Simulation summary

MnFePtGa (F-43m) by DFT-HSE06 (remark: doubtful) => atomic volume 14.4 Å3/atom
ZrSe<sub>2</sub>I<sub>2</sub> (#12), +1% (001) biaxial strain by r2SCAN+D3(BJ)-ATM => atomic volume 33.6 Å3/atom
MoRuCu (I4mm) by DFT-r2SCAN => atomic volume 13.7 Å3/atom
AlBN<sub>2</sub> (#8), under 4.5 GPa pressure by r2SCAN+rVV10 => atomic volume 8.8 Å3/atom